DFT results

| compound | symmetry | system | method | result | observed |
|---|---|---|---|---|---|
| thallium(I) orthovanadate | Imm2, no. 44 | - | DFT (r2SCAN) | mass density 7.69 g cm⁻³; E_coh 4.46 eV per atom | - |
| cerium disilicide | P6/mmm, no. 191 | - | DFT (r2SCAN) | mass density 5.52 g cm⁻³; DOS at the Fermi level 0.88 per eV per atom | CeSi2 (tetragonal, I41/amd): density 5.45 g/cm³ (theoretical density) |
| KSr3UO6 | R-3c | - | DFT (r2SCAN) | mass density 5.78 g cm⁻³; signed distance to the hull of all other phases (positive above) 54 meV atom⁻¹; E_coh 5.67 eV per atom | - |
| nickel ditelluride | C2/c, no. 15 | ISPIN = 1 | r²SCAN+rVV10 | mass density 6.08 g cm⁻³; E_coh 3.33 eV per atom | NiTe2 (hexagonal, P-3m1): density 7.575 g/cm³ (300 K) |
| Rb2MgGeBr6 | P21/c | - | r²SCAN+rVV10 | mass density 4.11 g cm⁻³; signed distance to the hull of all other phases (positive above) 7 meV atom⁻¹; E_coh 3.16 eV per atom | - |
| ZnHgGeSe4 | I-4, no. 82 | - | r²SCAN+rVV10 | mass density 6.21 g cm⁻³; signed distance to the hull of all other phases (positive above) 2 meV atom⁻¹; E_coh 2.91 eV per atom | - |
| IrSb2 | P21/c, no. 14 | - | DFT (r2SCAN) | mass density 10.72 g cm⁻³; signed distance to the hull of all other phases (positive above) 25 meV atom⁻¹; E_coh 4.48 eV per atom | density 11.17 g/cm³ (arsenopyrite, 298 K) |
| magnesium imide | P4/nmm, no. 129 | - | DFT (r2SCAN) | mass density 1.92 g cm⁻³; signed distance to the hull of all other phases (positive above) 27 meV atom⁻¹; E_coh 3.66 eV per atom | - |